CaGaInS4 [P4/nbm] | r2SCAN+rVV10 | E_f -1.25 eV per atom
MgNi [P4/mmm] | LDA | E_f -0.13 eV per atom
ScClI2 [C2/m] | PET-MAD-S 1.6+D3(BJ) (machine-learned potential) | E_f -1.97 eV per atom
Rb2SnH6 [P-3m1] | r2SCAN | E_f -0.07 eV per atom